Computed values

* bare Ti(0001), C atom (in C4H10NSi; bonded to 3 H and N; one of 2 alike) of reacted SiMe2(NMe2)2 (split into C4H10NSi (on Ti), 2 × H (on Ti) and C2H6N (on Ti)), coverage 0.84 per nm²: r2SCAN on r2SCAN+rVV10 geometries (remark: other products may be lower) ground-state partial charge on C from Bader analysis 0.43 e, CLS_max − CLS_min for C 1s over like atoms (initial state) 0.11 eV
* bare hexagonal La2O3(0001) surface, C atom (bonded to 3 H and O) of intact adsorbed MeOH, adsorbed at a surface density of 0.83 × 10¹⁴ per cm²: r2SCAN on r2SCAN+rVV10 geometries (remark: at best metastable, as a reacted form is lower; a little less sure, as it converged slowly) final-state partial charge on C from Bader analysis, including the charge of the core hole -0.59 e, increase in the adsorbate's Bader electron population with the core hole (an overestimate of the charge transfer) 0.13
* OH-terminated m-HfO2(-111) (terminal OH: 2.3 nm⁻², bridging OH: 2.3 nm⁻²), C atom (in C10H24N3W; bonded to 3 H and N; one of 2 alike) of the adsorbed product of the step O-H* + W(NtBu)2(NMe2)2 → O-W(NtBu)2(NMe2)* + HNMe2, adsorbed at a surface density of 0.76 × 10¹⁴ per cm²: r2SCAN on r2SCAN+rVV10 geometries (remark: the product may have lower forms) ground-state partial charge on C from Bader analysis 0.20 e, final-state partial charge on C from Bader analysis, including the charge of the core hole -0.82 e, increase in the adsorbate's Bader electron population with the core hole (an overestimate of the charge transfer) 0.17, CLS_max − CLS_min for C 1s over like atoms (initial state) 0.27 eV
* bare monoclinic ZrO2(-111), C atom (bonded to 3 H and N; C-N 1.45 Å) of intact adsorbed Ti(NMe2)4, coverage 0.75 per nm²: r2SCAN on r2SCAN+rVV10 geometries ground-state partial charge on C from Bader analysis 0.39 e, final-state partial charge on C from Bader analysis, including the charge of the core hole -0.78 e, increase in the adsorbate's Bader electron population with the core hole (an overestimate of the charge transfer) 0.17
* amorphous InGaZnO4 with 6.9 OH groups/nm², C atom (in C8H19N2Ta; bonded to 2 H, N and C; one of 2 alike) of the adsorbed product of the step O-H* + O-Ta(NtBu)(NEt2)2* → (O)2Ta(NtBu)(NEt2)* + HNEt2 (earlier: Ta(NtBu)(NEt2)3 binds at O-H and loses NEt2 as HNEt2), adsorbed at a surface density of 0.86 × 10¹⁴ per cm²: r2SCAN on r2SCAN+rVV10 geometries (remark: one small patch, and a learned potential made the glass; the surface is metastable, as it has a lower form; the product may have lower forms) ground-state partial charge on C from Bader analysis 0.39 e, final-state partial charge on C from Bader analysis, including the charge of the core hole -0.75 e, increase in the adsorbate's Bader electron population with the core hole (an overestimate of the charge transfer) 0.16, CLS_max − CLS_min for C 1s over like atoms (initial state) 0.18 eV
* p(2×2) asymmetric-dimer reconstruction of clean Ge(100), C atom (bonded to 3 H and C) of intact adsorbed BuSH, adsorbed at a surface density of 0.78 × 10¹⁴ per cm²: r2SCAN on r2SCAN+rVV10 geometries ground-state partial charge on C from Bader analysis -0.01 e, final-state partial charge on C from Bader analysis, including the charge of the core hole -1.15 e, increase in the adsorbate's Bader electron population with the core hole (an overestimate of the charge transfer) 0.12
* clean AlN(10-10) slab, C atom (bonded to 3 H and C) of adsorbed Pt(MeCp)Me3 (with a ligand detached from its metal), adsorbed at a surface density of 1.08 × 10¹⁴ per cm²: r2SCAN on r2SCAN+rVV10 geometries (remark: partly dissociated, with a bond stretched by over 18%) ground-state partial charge on C from Bader analysis 0.01 e, final-state partial charge on C from Bader analysis, including the charge of the core hole -1.15 e, increase in the adsorbate's Bader electron population with the core hole (an overestimate of the charge transfer) 0.16
* 4H-silicon carbide [P6_3mc], substitutional Pt impurity at the Si site (Pt_{Si}), 4H polytype, charge +2, on the Si site with 4 C at 1.89 to 1.90 Å, atom: C with 3 Si at 1.91 to 1.92 Å and 1 Pt at 2.00 Å, 2.0 Å from the defect: DFT (r2SCAN) ground-state q_Bader(C) -1.93 e, change in C Bader charge relative to the perfect crystal 0.80 e
* Ru(0001) slab with H adatoms in threefold fcc sites at full monolayer coverage, C atom (in C8H23N2Si; bonded to 2 H, N and C; C-N 1.46 Å, C-C 1.52 Å; one of 2 alike) of reacted SiH2(NEt2)2 (turned into C8H23N2Si (with H from the slab, on Ru)), adsorbed at a surface density of 0.63 × 10¹⁴ per cm²: r2SCAN on r2SCAN+rVV10 geometries (remark: other products may be lower) ground-state partial charge on C from Bader analysis 0.39 e, CLS_max − CLS_min for C 1s over like atoms (initial state) 0.13 eV
* clean TiN(100) slab, C atom (bonded to 3 H and Si; one of 2 alike) of intact adsorbed SiMe2Cl2, adsorbed at a surface density of 0.86 × 10¹⁴ per cm²: r2SCAN on r2SCAN+rVV10 geometries (remark: partly dissociated, with a bond stretched by over 18%; at best metastable, as a reacted form is lower) ground-state partial charge on C from Bader analysis -0.79 e, final-state partial charge on C from Bader analysis, including the charge of the core hole -1.45 e, increase in the adsorbate's Bader electron population with the core hole (an overestimate of the charge transfer) 0.39
* uncovered (110) face of tantalum, C atom (bonded to 3 H and Si; one of 3 alike) of intact adsorbed SiMe3Cl, adsorbed at a surface density of 0.81 × 10¹⁴ per cm²: r2SCAN on r2SCAN+rVV10 geometries (remark: at best metastable, as a reacted form is lower; the hole is probably overscreened in this small cell; a charge-transfer final state, so the main line may lie higher) final-state partial charge on C from Bader analysis, including the charge of the core hole -1.47 e, increase in the adsorbate's Bader electron population with the core hole (an overestimate of the charge transfer) 0.47
* hydroxylated α-Al2O3(0001) slab carrying 15.3 bridging OH groups per square nanometer of surface, C atom (bonded to H and 2 C; one of 3 alike) of intact adsorbed In(acac)3, adsorbed at a surface density of 0.73 × 10¹⁴ per cm²: r2SCAN on r2SCAN+rVV10 geometries ground-state partial charge on C from Bader analysis 0.10 e, final-state partial charge on C from Bader analysis, including the charge of the core hole -1.26 e, increase in the adsorbate's Bader electron population with the core hole (an overestimate of the charge transfer) 0.10, CLS_max − CLS_min for C 1s over like atoms (initial state) 0.07 eV